Ge₃Sb₂SeTe₅ [R3m]
functional: rVV10
calculated band gap: 0.00 eV

Sr₄GeS₅ [I4/mmm]
functional: GGA-PBEsol
mean electron effective mass: 0.23 m_e

Ti6C5 [C2/m]
functional: N12
formation energy: -0.83 eV/atom

GaB₄N₃P₂ [Cm]
functional: HSE06 hybrid DFT
calculated band gap: 0.00 eV

BaMoF₆ [R-3]
functional: HSE06 hybrid DFT
formation energy: -3.21 eV/atom

BaSr3Zn4In4 [Pm]
functional: HSE06 hybrid DFT
formation energy: -0.38 eV/atom

Ti₃MnFe₂ [P4/mmm], at 8 GPa
functional: PBEsol+DMFT
largest lasting moment of a d shell in the paramagnet: 0.395 μB
largest instantaneous moment of a d shell: 1.891 μB
mass enhancement of the quasiparticles: 1.379

ordered Zr₀.₅Ti₀.₅Te₂ [P2/m], -2% uniaxial strain along [001]
functional: HSE06+D3(BJ)
volume: 25.7 Å³/atom